Calculated properties

Crystal & Space group & System & Theory & Remark & Result \\
\hline
wurtzite BeO & - & Be vacancy next to H at an interstitial site (V_Be–H_i), lowest-energy structure taken separately for each charge & DD-r2SCAN & not checked against measurements & (0/1+) level relative to the valence band maximum 2.05 eV; pressure coefficient of the energy separation from the VBM up to the (+1/0) level -6 meV/GPa; pressure coefficient of the energy separation from the (+1/0) level up to the CBM 57 meV/GPa \\
cubic BAs & F-43m & Co on B's site, net spin 2 μB at charge 0 and 3 μB at charge -1 & hybrid DFT (HSE06) & - & (1-/0) level relative to the valence band maximum 0.34 eV; (1-/0) level's depth below the conduction band minimum 1.48 eV \\
free-standing hexagonal BN monolayer with one N atom replaced by Ni & - & - & r2SCAN+rVV10 with spin–orbit coupling & such values missed their lab check & (0/1+) level relative to the valence band maximum 1.56 eV; absolute (+1/0) transition level (vacuum level = 0) -4.48 eV; (1-/0) level relative to the valence band maximum 4.47 eV; absolute (0/-1) transition level (vacuum level = 0) -1.57 eV \\
4H-SiC & - & B at an interstitial site (B_i), N↑ − N↓ equivalent to 0 μB at q = +3 and 1 μB at q = +2, higher-lying local minimum at q = +2 & HISS & this method missed its lab check & (2+/3+) level relative to the valence band maximum 1.72 eV; (2+/3+) level's depth below the conduction band minimum 1.96 eV \\
low quartz (SiO2) & - & As at an interstitial site (As_i) & hybrid DFT (HSE06) & a lower state may be missing; a charge may not be stable; the host's gap may be too narrow; this method missed its lab check & (1+/2+) level relative to the valence band maximum 3.02 eV; (1+/2+) level's depth below the conduction band minimum 4.81 eV; (0/1+) level relative to the valence band maximum 3.11 eV; (0/1+) level's depth below the conduction band minimum 4.71 eV \\
cubic SrTiO3 & Pm-3m & Ni at an interstitial site (Ni_i) & hybrid DFT (HSE06) & a lower state may be missing; less sure for a partly filled d or f shell; a charge may not be stable; the host's gap is unsure; this method missed its lab check & (3+/4+) level relative to the valence band maximum 0.34 eV; (3+/4+) level's depth below the conduction band minimum 3.00 eV; (2+/3+) level relative to the valence band maximum 0.57 eV; (2+/3+) level's depth below the conduction band minimum 2.76 eV \\
2H-WSe2 & - & H replacing Se (HSe) & r2SCAN+rVV10 with HSE06 band edges & this method missed its lab check & (0/1+) level relative to the valence band maximum 0.47 eV; (0/1+) level's depth below the conduction band minimum 1.03 eV; (1-/0) level relative to the valence band maximum 1.03 eV; (1-/0) level's depth below the conduction band minimum 0.47 eV \\
Y on Hf's site in free-standing monolayer 1T-HfS2 & - & - & dielectric-dependent range-separated hybrid r2SCAN & a shallow level, mostly set by the cell's size; depends on the cell's size; such values missed their lab check & (1-/0) level relative to the valence band maximum 0.67 eV; (1-/0) level's depth below the conduction band minimum 2.39 eV; absolute (0/-1) transition level (vacuum level = 0) -6.83 eV \\